Formula & Space group & Method & Remark & top zone-centre optical mode [1/cm] \\
\hline
Ca2Li5Al2 & P4/mmm & PET-OMAD-S (machine-learned potential) & without LO-TO splitting & 415 \\
Al5InSb2As4 & P3m1 & PET-OMat-S+D3(BJ) (machine-learned potential) & without LO-TO splitting & 372 \\